First-principles data

Compound; System; Method; Remark; EB(Co 2p3/2) (EF = 0, calibrated to one experimental line) [eV]
bare Co(0001) surface; "surface Co atom (bonded to 9 Co, and to O of the adsorbate; 0.1 Å above the adsorbate-free surface's top heavy atom; one of 2 alike) beside intact adsorbed acetone, areal coverage of 1.19 per square nanometer"; PBEsol ΔSCF on r2SCAN+rVV10 geometries; "its calibration, in a metal, may not carry over; about the mean of a spin-split line"; 778.20